Relaxed structures from a DFT study of these cases:
- H2 adsorbed on amorphous Si3N4 with 4.3 NH2 and 4.3 NH per nm², carrying the product of N-H* + Ru(acac)3 → N-Ru(acac)2* + Hacac
- the reaction Ru(acac)2* + H2 → RuH(acac)* + Hacac on amorphous Si3N4 with 4.3 NH2 and 4.3 NH per nm², carrying the product of N-H* + Ru(acac)3 → N-Ru(acac)2* + Hacac

They can include metastable forms and reference structures, such as a clean host or a free molecule. Learned potentials proposed many of the starting structures, and made any amorphous part.

A slab (C5H63N92O2RuSi62, net moment 1 μB), relaxed in r2SCAN+rVV10 with the first 78 atoms held:
225
Lattice="14.8504 0 0 -0.2059 15.6823 0 0 0 30" pbc="T T F"
H 13.02 4.703 6
H 5.492 12.544 6
H 11.577 2.737 6.169
H 2.224 5.796 6.18
H 4.048 10.578 6.169
H 9.546 13.637 6.18
H 4.895 0.087 6.398
H 6.408 2.757 6.418
H 12.217 7.928 6.398
H 13.73 10.598 6.418
H 0.223 4.558 6.589
H 7.545 12.399 6.589
H 4.157 3.87 6.727
H 11.479 11.711 6.727
H 0.017 7.137 6.786
H 7.34 14.978 6.786
Si 12.192 3.86 6.898
Si 4.664 11.701 6.898
H 9.923 7.277 7.009
H 2.395 15.118 7.009
H 13.265 0.943 7.178
H 5.736 8.784 7.178
N 12.342 7.451 7.282
N 4.814 15.292 7.282
H 1.965 1.413 7.474
N 8.97 2.868 7.483
N 0.587 4.529 7.536
Si 2.178 5.07 7.478
H 9.287 9.254 7.474
N 1.441 10.709 7.483
N 7.909 12.37 7.536
Si 9.501 12.911 7.478
N 3.631 4.099 7.553
H 8.647 6.42 7.608
H 5.314 6.986 7.606
N 10.953 11.94 7.553
H 1.118 14.262 7.608
H 12.636 14.827 7.606
Si 7.124 2.7 7.714
N 10.98 4.927 7.706
Si 14.446 10.541 7.714
N 3.452 12.768 7.706
N 5.484 6.014 7.828
N 12.807 13.855 7.828
Si 10.975 6.671 7.867
Si 13.918 7.426 7.882
Si 3.447 14.512 7.867
Si 6.389 15.267 7.882
N 8.33 5.551 8.019
N 0.802 13.392 8.019
N 13.073 3.293 8.276
N 5.545 11.134 8.276
N 2.119 1.667 8.433
Si 9.514 4.366 8.401
N 9.441 9.508 8.433
Si 1.986 12.207 8.401
N 6.909 1.189 8.522
Si 13.011 1.568 8.501
N 14.232 9.03 8.522
Si 5.483 9.41 8.501
Si 4.238 5.205 8.708
Si 11.56 13.046 8.708
Si 14.318 4.451 8.774
Si 6.811 5.541 8.783
N 2.79 6.118 8.84
Si 6.79 12.292 8.774
Si 14.133 13.382 8.783
N 10.112 13.959 8.84
Si 9.845 1.893 8.914
N 6.641 3.792 8.904
Si 2.317 9.734 8.914
N 13.964 11.633 8.904
N 11.346 1.037 8.985
N 3.818 8.878 8.985
N 14.023 6.166 9.137
N 6.495 14.007 9.137
N 10.729 7.092 9.543
N 3.201 14.934 9.543
N 6.867 9.017 9.541
Si 3.128 1.02 9.638
N 14.382 1.162 9.559
Si 0.955 2.188 9.612
Si 10.466 8.866 9.624
Si 8.29 10.044 9.611
N 9.847 3.397 9.796
Si 2.904 7.544 9.841
N 2.327 11.235 9.784
Si 10.219 15.389 9.84
N 9.02 0.716 9.896
N 1.503 8.551 9.894
N 4.606 1.692 9.986
Si 5.518 3.095 10.007
N 0.442 3.787 9.996
N 11.954 9.52 9.995
Si 12.869 10.935 10.04
N 7.749 11.631 10.018
Si 7.364 1.074 10.222
Si 14.708 8.924 10.214
N 4.67 4.536 10.335
N 6.406 6.395 10.29
N 12.001 12.372 10.344
N 13.746 14.223 10.318
N 2.123 1.849 10.812
Si 13.804 6.341 10.825
N 9.489 9.734 10.791
Si 6.27 14.168 10.825
Si 14.512 0.03 10.902
Si 7.007 7.866 10.853
Si 11.028 6.26 11.101
N 14.125 10.325 11.089
Si 3.507 14.13 11.121
N 6.345 0.089 11.227
N 6.666 2.441 11.155
N 12.512 5.325 11.266
N 13.691 7.952 11.255
N 4.987 13.16 11.312
Si 2.653 11.269 11.438
Si 10.172 3.436 11.466
Si 5.749 5.352 11.48
N 8.467 7.322 11.53
N 3.515 7.37 11.468
Si 13.047 13.207 11.512
N 10.832 15.213 11.458
Si 4.981 1.085 11.63
Si 0.693 4.33 11.622
N 0.4 5.97 11.598
Si 12.258 8.849 11.61
Si 8.025 12.171 11.646
N 7.701 13.8 11.621
N 0.893 15.144 11.632
N 11.698 2.671 11.833
N 9.963 5.115 11.787
N 4.174 10.486 11.796
N 2.439 12.946 11.763
N 11.087 7.672 12.138
N 3.558 15.565 12.144
N 2.302 4.308 12.231
N 6.17 8.571 12.225
Si 10.045 10.521 12.236
N 9.636 12.178 12.243
N 13.676 0.744 12.263
Si 11.928 0.959 12.272
Si 2.655 2.631 12.277
N 7.196 4.747 12.284
Si 4.422 8.78 12.256
Si 12.724 3.993 12.413
Si 8.513 5.812 12.426
Si 5.198 11.768 12.395
N 14.489 12.59 12.383
Si 0.995 13.62 12.433
N 9.068 2.67 12.519
Si 3.113 5.887 12.528
H 0.521 6.445 12.487
N 1.566 10.52 12.528
Si -0.082 10.906 12.542
Si 10.429 13.774 12.544
H 7.854 14.32 12.478
Si 7.43 3.063 12.565
N 14.388 3.462 12.586
N 11.688 10.19 12.567
N 6.869 11.275 12.635
N 4.3 2.319 12.69
H 4.745 3.222 12.83
Si 9.476 7.959 12.814
Si 2.144 0.111 12.852
N 4.748 5.487 12.853
N 12.08 13.505 12.896
H 9.445 1.969 13.147
Si 14.673 1.877 13.23
Si 7.225 9.653 13.18
H 1.956 9.867 13.195
N 1.592 1.686 13.326
N 8.982 9.558 13.281
H 12.127 10.427 13.45
H 12.412 13.034 13.725
H 5.189 5.581 13.759
N 2.204 6.478 13.844
N 11.306 0.934 13.896
N 8.908 6.71 13.879
N 3.88 8.826 13.912
N 9.472 14.313 13.852
N 1.486 14.467 13.888
N 6.859 2.37 14.023
N 12.295 4.592 13.961
N 14.077 10.314 14.024
N 4.666 12.066 14.025
H 11.398 5.04 14.101
H 3.731 12.452 14.09
H 5.878 2.293 14.248
H 2.28 7.43 14.168
H 14.136 9.316 14.19
H 9.458 15.265 14.181
H 4.035 9.736 14.339
H 11.558 0.108 14.427
H 11.661 1.737 14.406
H 8.942 13.659 14.403
H 1.748 5.844 14.479
H 4.156 8.079 14.538
H 5.287 12.648 14.573
H 2.071 14.087 14.617
H 6.418 6.445 14.743
N 14.025 1.81 14.834
H 7.404 2.601 14.842
H 12.571 4.048 14.765
N 6.924 9.157 14.857
H 14.408 10.794 14.851
H 5.953 9.128 15.148
H 13.865 0.866 15.163
Ru 7.649 7.123 15.373
H 14.625 2.272 15.507
H 7.415 9.768 15.504
O 8.172 5.348 16.138
H 8.975 3.172 16.856
O 6.505 7.545 17.007
H 7.307 2.697 17.242
C 7.64 4.812 17.164
C 8.105 3.412 17.465
C 6.205 6.708 17.926
C 6.694 5.404 18.014
H 8.353 3.294 18.521
H 4.315 7.504 18.507
H 6.36 4.808 18.854
C 5.264 7.229 18.975
H 5.676 8.138 19.418
H 5.075 6.501 19.76

A slab (C10H69N92O4RuSi62, net moment 1 μB), relaxed in r2SCAN+rVV10 with the first 78 atoms held:
238
Lattice="14.8504 0 0 -0.2059 15.6823 0 0 0 30" pbc="T T F"
H 13.02 4.703 6
H 5.492 12.544 6
H 11.577 2.737 6.169
H 2.224 5.796 6.18
H 4.048 10.578 6.169
H 9.546 13.637 6.18
H 4.895 0.087 6.398
H 6.408 2.757 6.418
H 12.217 7.928 6.398
H 13.73 10.598 6.418
H 0.223 4.558 6.589
H 7.545 12.399 6.589
H 4.157 3.87 6.727
H 11.479 11.711 6.727
H 0.017 7.137 6.786
H 7.34 14.978 6.786
Si 12.192 3.86 6.898
Si 4.664 11.701 6.898
H 9.923 7.277 7.009
H 2.395 15.118 7.009
H 13.265 0.943 7.178
H 5.736 8.784 7.178
N 12.342 7.451 7.282
N 4.814 15.292 7.282
H 1.965 1.413 7.474
N 8.97 2.868 7.483
N 0.587 4.529 7.536
Si 2.178 5.07 7.478
H 9.287 9.254 7.474
N 1.441 10.709 7.483
N 7.909 12.37 7.536
Si 9.501 12.911 7.478
N 3.631 4.099 7.553
H 8.647 6.42 7.608
H 5.314 6.986 7.606
N 10.953 11.94 7.553
H 1.118 14.262 7.608
H 12.636 14.827 7.606
Si 7.124 2.7 7.714
N 10.98 4.927 7.706
Si 14.446 10.541 7.714
N 3.452 12.768 7.706
N 5.484 6.014 7.828
N 12.807 13.855 7.828
Si 10.975 6.671 7.867
Si 13.918 7.426 7.882
Si 3.447 14.512 7.867
Si 6.389 15.267 7.882
N 8.33 5.551 8.019
N 0.802 13.392 8.019
N 13.073 3.293 8.276
N 5.545 11.134 8.276
N 2.119 1.667 8.433
Si 9.514 4.366 8.401
N 9.441 9.508 8.433
Si 1.986 12.207 8.401
N 6.909 1.189 8.522
Si 13.011 1.568 8.501
N 14.232 9.03 8.522
Si 5.483 9.41 8.501
Si 4.238 5.205 8.708
Si 11.56 13.046 8.708
Si 14.318 4.451 8.774
Si 6.811 5.541 8.783
N 2.79 6.118 8.84
Si 6.79 12.292 8.774
Si 14.133 13.382 8.783
N 10.112 13.959 8.84
Si 9.845 1.893 8.914
N 6.641 3.792 8.904
Si 2.317 9.734 8.914
N 13.964 11.633 8.904
N 11.346 1.037 8.985
N 3.818 8.878 8.985
N 14.023 6.166 9.137
N 6.495 14.007 9.137
N 10.729 7.092 9.543
N 3.201 14.934 9.543
N 6.865 9.019 9.547
Si 3.128 1.019 9.638
N 14.384 1.161 9.556
Si 0.955 2.189 9.613
Si 10.47 8.868 9.62
Si 8.291 10.044 9.613
N 9.84 3.399 9.794
Si 2.905 7.546 9.84
N 2.328 11.235 9.784
Si 10.22 15.389 9.841
N 9.021 0.716 9.896
N 1.502 8.551 9.892
N 4.606 1.691 9.983
Si 5.518 3.094 10.005
N 0.432 3.784 10.006
N 11.961 9.517 9.993
Si 12.871 10.935 10.041
N 7.747 11.63 10.022
Si 7.364 1.071 10.22
Si 14.708 8.925 10.214
N 4.667 4.532 10.334
N 6.4 6.397 10.288
N 12.002 12.373 10.345
N 13.747 14.223 10.318
N 2.126 1.853 10.811
Si 13.804 6.34 10.825
N 9.499 9.738 10.784
Si 6.271 14.165 10.826
Si 14.512 0.032 10.902
Si 7.006 7.865 10.858
Si 11.029 6.26 11.104
N 14.128 10.327 11.089
Si 3.509 14.13 11.121
N 6.345 0.086 11.224
N 6.663 2.435 11.154
N 12.515 5.325 11.273
N 13.692 7.952 11.259
N 4.987 13.158 11.314
Si 2.657 11.269 11.438
Si 10.169 3.436 11.46
Si 5.746 5.35 11.476
N 8.472 7.313 11.515
N 3.514 7.38 11.467
Si 13.047 13.208 11.512
N 10.834 15.216 11.459
Si 4.985 1.086 11.624
Si 0.691 4.33 11.632
N 0.398 5.969 11.599
Si 12.257 8.849 11.611
N 7.699 13.798 11.626
N 0.893 15.149 11.633
Si 8.022 12.169 11.653
N 11.697 2.67 11.803
N 9.967 5.114 11.797
N 4.176 10.485 11.799
N 2.439 12.947 11.763
N 11.087 7.672 12.144
N 3.561 15.568 12.142
N 2.305 4.314 12.236
N 6.176 8.565 12.243
Si 10.043 10.524 12.233
N 9.636 12.182 12.247
N 13.676 0.753 12.258
Si 11.928 0.965 12.27
Si 2.661 2.636 12.275
N 7.196 4.738 12.272
Si 4.426 8.781 12.26
Si 12.711 3.973 12.411
Si 8.506 5.806 12.422
Si 5.198 11.768 12.401
N 14.491 12.592 12.384
Si 0.997 13.624 12.434
N 9.07 2.671 12.516
Si 3.127 5.893 12.523
H 0.548 6.469 12.468
N 1.569 10.519 12.526
Si -0.077 10.91 12.539
Si 10.43 13.779 12.546
H 7.856 14.317 12.483
Si 7.431 3.056 12.562
N 14.384 3.473 12.62
N 11.687 10.19 12.566
N 6.866 11.274 12.645
N 4.306 2.321 12.688
H 4.755 3.222 12.834
Si 9.466 7.962 12.804
Si 2.149 0.116 12.851
N 4.761 5.504 12.852
N 12.081 13.507 12.896
H 9.448 1.969 13.143
Si 14.678 1.869 13.245
Si 7.227 9.653 13.201
H 1.961 9.874 13.201
N 1.601 1.693 13.324
N 8.973 9.561 13.254
H 12.135 10.448 13.438
H 5.241 5.683 13.732
H 12.416 13.045 13.729
N 2.204 6.489 13.834
N 9.47 14.336 13.842
N 11.309 0.984 13.893
N 8.873 6.715 13.864
N 3.888 8.82 13.92
N 1.491 14.472 13.887
N 6.862 2.352 14.014
N 12.17 4.408 13.987
N 14.083 10.316 14.024
N 4.66 12.067 14.029
H 11.396 5.055 14.083
H 3.726 12.456 14.093
H 5.887 2.182 14.202
H 2.289 7.438 14.165
H 14.173 9.32 14.194
H 9.497 15.288 14.174
H 4.053 9.728 14.347
H 11.627 1.831 14.36
H 1.708 5.861 14.444
H 8.989 13.686 14.44
H 11.584 0.195 14.466
H 4.185 8.073 14.536
H 5.283 12.644 14.581
H 2.077 14.091 14.616
H 12.873 4.584 14.687
H 14.402 10.808 14.848
N 14.071 1.725 14.851
H 7.373 2.58 14.854
N 6.968 9.168 14.896
H 13.868 0.771 15.12
H 6.001 9.112 15.2
H 5.004 3.888 15.344
O 6.228 6.144 15.321
H 14.693 2.118 15.546
H 3.704 5.057 15.477
H 7.455 9.803 15.523
Ru 7.952 7.25 15.554
H 11.994 9.276 15.622
O 9.577 8.349 15.938
C 4.557 4.627 16.009
H 10.537 3.496 16.128
O 8.655 5.553 16.326
C 5.56 5.702 16.32
C 10.646 7.816 16.387
C 11.781 8.785 16.575
C 9.878 5.437 16.67
C 10.832 6.464 16.698
H 4.195 4.142 16.913
H 12.683 8.298 16.942
C 10.289 4.041 17.044
H 11.82 6.183 17.041
H 11.481 9.565 17.278
O 7.327 7.828 17.418
H 9.46 3.529 17.532
C 5.645 6.167 17.639
H 11.166 4.031 17.691
C 6.45 7.21 18.104
H 4.978 5.707 18.355
C 6.303 7.688 19.521
H 6.002 8.738 19.519
H 7.273 7.637 20.02
H 5.573 7.109 20.082

A slab (C5H63N92O2RuSi62, net moment 1 μB), relaxed in r2SCAN+rVV10 with the first 78 atoms held:
225
Lattice="14.8504 0 0 -0.2059 15.6823 0 0 0 30" pbc="T T F"
H 13.02 4.703 6
H 5.492 12.544 6
H 11.577 2.737 6.169
H 2.224 5.796 6.18
H 4.048 10.578 6.169
H 9.546 13.637 6.18
H 4.895 0.087 6.398
H 6.408 2.757 6.418
H 12.217 7.928 6.398
H 13.73 10.598 6.418
H 0.223 4.558 6.589
H 7.545 12.399 6.589
H 4.157 3.87 6.727
H 11.479 11.711 6.727
H 0.017 7.137 6.786
H 7.34 14.978 6.786
Si 12.192 3.86 6.898
Si 4.664 11.701 6.898
H 9.923 7.277 7.009
H 2.395 15.118 7.009
H 13.265 0.943 7.178
H 5.736 8.784 7.178
N 12.342 7.451 7.282
N 4.814 15.292 7.282
H 1.965 1.413 7.474
N 8.97 2.868 7.483
N 0.587 4.529 7.536
Si 2.178 5.07 7.478
H 9.287 9.254 7.474
N 1.441 10.709 7.483
N 7.909 12.37 7.536
Si 9.501 12.911 7.478
N 3.631 4.099 7.553
H 8.647 6.42 7.608
H 5.314 6.986 7.606
N 10.953 11.94 7.553
H 1.118 14.262 7.608
H 12.636 14.827 7.606
Si 7.124 2.7 7.714
N 10.98 4.927 7.706
Si 14.446 10.541 7.714
N 3.452 12.768 7.706
N 5.484 6.014 7.828
N 12.807 13.855 7.828
Si 10.975 6.671 7.867
Si 13.918 7.426 7.882
Si 3.447 14.512 7.867
Si 6.389 15.267 7.882
N 8.33 5.551 8.019
N 0.802 13.392 8.019
N 13.073 3.293 8.276
N 5.545 11.134 8.276
N 2.119 1.667 8.433
Si 9.514 4.366 8.401
N 9.441 9.508 8.433
Si 1.986 12.207 8.401
N 6.909 1.189 8.522
Si 13.011 1.568 8.501
N 14.232 9.03 8.522
Si 5.483 9.41 8.501
Si 4.238 5.205 8.708
Si 11.56 13.046 8.708
Si 14.318 4.451 8.774
Si 6.811 5.541 8.783
N 2.79 6.118 8.84
Si 6.79 12.292 8.774
Si 14.133 13.382 8.783
N 10.112 13.959 8.84
Si 9.845 1.893 8.914
N 6.641 3.792 8.904
Si 2.317 9.734 8.914
N 13.964 11.633 8.904
N 11.346 1.037 8.985
N 3.818 8.878 8.985
N 14.023 6.166 9.137
N 6.495 14.007 9.137
N 10.729 7.092 9.543
N 3.201 14.934 9.543
N 6.867 9.021 9.54
Si 3.127 1.019 9.639
N 14.382 1.161 9.56
Si 0.955 2.188 9.612
Si 10.47 8.868 9.621
Si 8.292 10.046 9.612
N 9.848 3.397 9.796
Si 2.905 7.545 9.843
N 2.327 11.234 9.784
Si 10.219 15.389 9.841
N 9.019 0.717 9.897
N 1.504 8.551 9.894
N 4.606 1.69 9.984
Si 5.519 3.093 10.008
N 0.443 3.787 9.995
N 11.958 9.52 9.993
Si 12.87 10.936 10.04
N 7.748 11.631 10.021
Si 7.363 1.071 10.223
Si 14.709 8.924 10.213
N 4.667 4.533 10.332
N 6.394 6.403 10.285
N 11.999 12.372 10.344
N 13.745 14.221 10.319
N 2.122 1.848 10.812
Si 13.81 6.341 10.826
Si 7.001 7.871 10.849
N 9.495 9.736 10.788
Si 6.268 14.165 10.825
Si 14.511 0.029 10.903
Si 11.037 6.261 11.096
N 14.122 10.324 11.091
Si 3.505 14.129 11.121
N 6.342 0.086 11.227
N 6.662 2.433 11.162
N 12.516 5.326 11.266
N 13.694 7.952 11.255
N 4.985 13.157 11.313
Si 2.652 11.268 11.439
Si 10.174 3.437 11.466
Si 5.738 5.355 11.474
N 8.47 7.324 11.509
N 3.516 7.375 11.471
Si 13.045 13.206 11.514
N 10.83 15.216 11.46
Si 4.98 1.084 11.627
Si 0.698 4.331 11.621
N 0.404 5.97 11.599
Si 12.264 8.854 11.608
N 7.696 13.798 11.624
N 0.891 15.143 11.633
Si 8.02 12.169 11.651
N 11.699 2.674 11.837
N 9.967 5.12 11.779
N 4.172 10.486 11.799
N 2.436 12.944 11.764
N 11.092 7.674 12.134
N 3.557 15.563 12.142
N 2.306 4.308 12.231
N 7.198 4.747 12.245
N 6.175 8.574 12.228
Si 10.046 10.527 12.233
N 9.634 12.181 12.245
N 13.675 0.744 12.264
Si 11.928 0.96 12.275
Si 2.656 2.63 12.278
Si 4.425 8.78 12.257
Si 12.729 3.995 12.414
Si 8.504 5.807 12.384
Si 5.195 11.767 12.399
N 14.486 12.588 12.387
Si 0.993 13.619 12.436
N 9.065 2.682 12.522
Si 3.122 5.886 12.533
H 0.535 6.443 12.488
N 1.564 10.518 12.528
Si -0.084 10.905 12.544
Si 10.426 13.778 12.546
H 7.847 14.317 12.482
Si 7.424 3.071 12.567
N 14.391 3.46 12.582
N 11.687 10.191 12.567
N 6.865 11.274 12.643
N 4.298 2.315 12.688
H 4.746 3.215 12.846
Si 9.48 7.974 12.784
Si 2.144 0.11 12.853
N 4.754 5.478 12.857
N 12.076 13.506 12.896
Si 14.674 1.876 13.23
H 9.436 1.982 13.155
Si 7.225 9.651 13.193
H 1.951 9.863 13.194
N 1.591 1.685 13.327
N 8.978 9.558 13.267
H 12.121 10.42 13.455
H 5.233 5.685 13.732
H 12.409 13.04 13.728
N 2.196 6.489 13.834
N 8.911 6.701 13.841
N 11.307 0.94 13.898
N 3.903 8.817 13.921
N 9.469 14.318 13.853
N 1.485 14.467 13.889
N 12.307 4.6 13.96
N 14.079 10.302 14.026
N 4.662 12.065 14.03
N 6.853 2.437 14.052
H 11.441 5.101 14.111
H 3.725 12.447 14.095
H 5.869 2.288 14.218
H 2.333 7.429 14.174
H 14.173 9.306 14.192
H 9.446 15.271 14.178
H 4.049 9.731 14.343
H 11.543 0.11 14.43
H 11.674 1.737 14.41
H 8.947 13.662 14.41
H 1.812 5.85 14.512
H 4.23 8.078 14.532
H 5.281 12.652 14.576
H 2.068 14.088 14.621
H 6.445 6.383 14.727
N 14.026 1.811 14.834
H 12.584 4.071 14.773
H 7.278 2.864 14.867
N 6.963 9.156 14.887
H 14.398 10.792 14.852
H 13.854 0.868 15.159
H 5.998 9.206 15.197
Ru 7.751 7.114 15.331
H 14.635 2.26 15.508
H 7.535 9.742 15.493
H 9.771 3.115 15.729
O 8.283 5.318 16.057
H 11.921 8.828 16.181
O 9.381 8.083 16.265
C 9.472 5.085 16.475
C 10.396 7.423 16.645
C 9.756 3.624 16.699
C 10.483 6.02 16.715
C 11.591 8.247 17.047
H 11.429 5.617 17.051
H 10.708 3.454 17.198
H 8.952 3.178 17.287
H 12.418 7.639 17.408
H 11.299 8.961 17.819
